Computed values

With DFT-PBE, we obtain for ReOs (Pmma, No. 51) a cell volume per atom of 15 Å^3/atom. With DFT-r2SCAN, we obtain for Ba3CeAcO6 (P3m1, No. 156) a cell volume per atom of 19 Å^3/atom. With DFT-r2SCAN, we obtain for Th2ONTe2 (Immm) a cell volume per atom of 24 Å^3/atom. With DFT-r2SCAN, we obtain for CoMn2O6 (P4_2/mnm, No. 136) a cell volume per atom of 9 Å^3/atom.